Computed values

Task: estimate the GGA-PBEsol result for CdB2O4 (I4/m) (-3.6% uniaxial strain along [001], other dimensions held).
Answer: hole mass (harmonic mean over directions) 1.432 m_e, energy relative to the unstrained cell 16.91 meV/atom and uniaxial stress, positive in tension -14.24 GPa

Task: estimate the GGA-PBEsol result for BaAlAsPO8 (P3m1) (+5.4% shear strain between [1-100] and [0001]).
Answer: calculated band gap 0.0 eV

Task: estimate the MACE-MPA-0 (machine-learned potential) result for Y3IrZn2 (P4/mmm) (remark: without LO-TO splitting).
Answer: highest zone-center phonon 165 cm⁻¹

Q: What does GGA-PBEsol give for Y3Tl (Pm-3m) (-1.5% biaxial strain in the (111) plane)?
A: The volume is 27 Å³ per atom.

Q: What does GGA-PBEsol give for USb2 (Pnma)?
A: The lattice constant a is 7.419 Å, the lattice constant b is 4.164 Å, the lattice constant c is 10.10 Å, the density is 10.25 g/cm³, the mean distance to the nearest neighbour is 3.040 Å and the shortest distance from U to another atom is 3.079 Å.
In the lab, USb2 (tetragonal, P4/nmm) shows a density of 10.04 g/cm³.

Task: estimate the AM05 result for CaAg2Ge2 (I4/mmm) (+4.5% biaxial strain in the (001) plane, other dimensions held).
Answer: density of states within about 0.2 eV of the Fermi level 0.319 states/eV per atom

Q: What does GGA-PBEsol give for Al7P3AsSb3 (Imm2)?
A: The formation energy is -0.1 eV per atom.

Q: What does LDA give for NiAuAg4 (P4/mmm)?
A: The calculated band gap is 0.0 eV.

Task: estimate the HSE06+D3 result for Ga3AlTeSe3 (P3m1) (+1.5% biaxial strain in the (0001) plane, other dimensions held).
Answer: calculated smallest direct gap 1.116 eV, energy relative to the unstrained cell 3.730 meV/atom and mean in-plane stress, positive in tension 1.603 GPa

Q: What does r²SCAN give for ScTiRu6B (P4/nmm)?
A: The density of states within about 0.4 eV of the Fermi level is 1.114 states/eV per atom and the energy relative to the F-43m order is -17.82 meV/atom.

Task: estimate the GGA-PBEsol result for RaAs2O6 (P-31m) (+2.4% uniaxial strain along [1-100]).
Answer: volume 14 Å³ per atom

Task: estimate the r²SCAN result for Cs2Rb2KCuP2 (R-3m).
Answer: volume 34 Å³ per atom

Task: estimate the GGA-PBEsol result for HfAgGe2 (P4/nmm).
Answer: density of states within about 0.2 eV of the Fermi level 0.391 states/eV per atom, shear modulus (Hill average) 65.86 GPa, Young's modulus (Hill average) 168.0 GPa, elastic constant C11 198.5 GPa, elastic constant C12 107.8 GPa and elastic constant C13 85.94 GPa

Task: estimate the r²SCAN result for PuNi3 (R-3m).
Answer: density of states within about 0.4 eV of the Fermi level 1.385 states/eV per atom, spin polarisation near the Fermi level 63.20 % and largest spin moment on one atom 5.062 μB

Q: What does DD-r2SCANH give for TlAt (Fm-3m)?
A: The calculated smallest direct gap is 2.692 eV.

Q: What does HSE06 give for Sr2Cu3O5 (Cmmm) (+1.6% uniaxial strain along [100])?
A: The density of states within about 0.2 eV of the Fermi level is 0.256 states/eV per atom, the energy relative to the unstrained cell is 1.675 meV/atom and the uniaxial stress, positive in tension is 2.568 GPa.

Q: What does PET-OMat-S (machine-learned potential) give for ReW3S4Te4 (Pm) (remark: doubtful: it includes the strain energy of another functional's geometry)?
A: The formation energy is -0.3 eV per atom.

Q: What does GGA-PBEsol give for Ti2AlN MAX phase (-1.6% uniaxial strain along [0001])?
A: The density of states within about 0.2 eV of the Fermi level is 0.455 states/eV per atom, the energy relative to the unstrained cell is 2.589 meV/atom and the uniaxial stress, positive in tension is -4.184 GPa.

Q: What does HSEsol give for Ni3Sn4 (C2/m) (-3.6% uniaxial strain along [100]) (remark: doubtful: the average over energy may be far from the value at the Fermi level itself, and can even change the other way)?
A: The density of states within about 0.2 eV of the Fermi level is 0.315 states/eV per atom.

Q: What does rev-vdW-DF2 give for RbMnSb (P4/nmm) (on the lattice of RbMnAs)?
A: The magnetic moment is 0.0 μB per atom.

Task: estimate the M06-SX result for Mg2V2O7 (P-1) (+3% biaxial strain in the (001) plane).
Answer: calculated smallest direct gap 5.054 eV

Q: What does PET-MAD-S 1.6 (machine-learned potential) give for BaAlTe2F (P4/mmm) (on the lattice of BaScTe2F)?
A: The elastic constant C44 is 29.21 GPa, the Poisson's ratio (Hill average) is 0.196, the longitudinal speed of sound in a polycrystal is 3.663 km/s, the transverse speed of sound in a polycrystal is 2.253 km/s and the elastic Debye temperature is 242.0 K.

Task: estimate the GGA-PBEsol result for CaZn3O4 (Cm).
Answer: lowest optical phonon at the zone centre (negative if imaginary) 85.51 cm⁻¹

Task: estimate the r²SCAN result for LaY3Co2In2 (Cm) (+1% biaxial strain in the (001) plane).
Answer: lattice constant a 15.14 Å, lattice constant b 3.762 Å, lattice constant c 7.025 Å, density 6.259 g/cm³, mean distance to the nearest neighbour 2.640 Å and shortest distance from La to its first shell of neighbours 2.497 Å